DFT results

Boltzmann equation in r2SCAN+U gives Cu6La12O25 (space group C2) a share of the lattice thermal conductivity that is tunnelling between modes at 300 K by the Boltzmann equation in r2SCAN+U of 52.94 % and a mean width of the phonons, as a share of their frequency, in r2SCAN+U at 300 K of 5.4 %.